Calculated properties

At the mBJ level, RbO4Cl [F-43m] (+2.4% biaxial strain in the (001) plane, other dimensions held) shows a calculated band-gap energy of 8.99 eV.
At the LDA level, cubic barium zirconate [Pm3̄m] (+2.4% strain along [111], no Poisson relaxation) shows an energy difference ΔE with respect to the unstrained lattice of 6.920 meV/atom and an applied uniaxial stress (σ > 0 for tension) of 6.643 GPa.
According to r²SCAN, orthorhombic YInAlN₃ (yttrium indium aluminum nitride) [Imm2] (external pressure of 8 GPa) has a calculated band-gap energy of 2.10 eV.
Measurements on unstrained BN (phase not stated) find a band gap of 6.4 eV (300 K, indirect). According to r²SCAN, orthorhombic boron nitride (BN) [Fmm2] (uniaxial strain ∥ [001]: -1%) has a calculated band-gap energy of 4.03 eV.